{"compound": "C_Si near the SiO2/4H-SiC polar-face interfaces (model 3)", "system": "1.6 Å into the 4H-SiC from interface 2, the C face, (000-1), of 4H-SiC against SiO2, at a site bonded to 4 C", "method": "HSE06", "remark": "one site in one model; one charge is only metastable; this method missed its lab check", "0/-1 trap level above the valence band edge of 4H-SiC [eV]": 3.82, "depth of the 0/-1 charge transition level below the conduction band edge of 4H-SiC [eV]": -0.69, "Fermi level above the amorphous SiO2 VBM at which charge states 0 and -1 have equal formation energy [eV]": 6.48, "conduction band minimum of amorphous SiO2 minus the (0/-1) charge transition level [eV]": 0.99}